According to PET-MAD-S 1.6 (machine-learned potential), AgZnIn (space group P3m1) has a mean atomic volume of 18.9 Å^3/atom.
According to MS1, a slab model of the (0001) surface of Ru₂Co₅ (~14 Å thick ({111} of the parent cubic lattice), outermost Ru replaced by Ir) has a net spin moment of 1.41 μB per atom.
According to r2SCAN+rVV10, a neutral vacant nickel site in SrPtNiGa₂ (space group P4/nmm) (periodic cell with 30 atoms) has a density of states within about 0.4 eV of the Fermi energy of 0.474 states/eV per atom.
At the HSE06 level, the (11-20) surface of Mn2AsSb (space group P-6m2) (3.7 Å film) (remark: doubtful) shows a spin polarisation near the Fermi level of 100 %.
At the r2SCAN+rVV10 level, iron substituting for silver in AgNCO (space group R3̄) (on 1 of 6 sublattice sites) shows a net spin magnetic moment per cell of 3 Bohr magnetons and a maximum local spin moment of 2.950 Bohr magnetons.
At the r2SCAN level, selenium substituting for tellurium (next to 3 Cr and 1 Mn) in Cr₃Mn₃Te₈ (space group R3̄m) (on 1 of 16 sublattice sites) shows a substitutional energy of -0.48 eV.
According to rVV10, a nanosheet of SnGeO₃ (space group P2₁/c) (2-layer slab) has a hole effective mass mh* harmonically averaged over directions of 1.463 m₀.
At the LDA level, tellurium substituting for iodine (5-fold site) in KSnFI₂ (space group P2₁/m) (on 1 of 12 sublattice sites) (remark: doubtful: it includes the strain energy of another functional's geometry) shows a substitutional energy of 2.13 eV.